Q: What does MACE-MPA-0 (machine-learned potential) give for Au3Ag3Sn2 (space group No. 25) (remark: without LO-TO splitting)?
A: The top optical phonon is 128 cm⁻¹.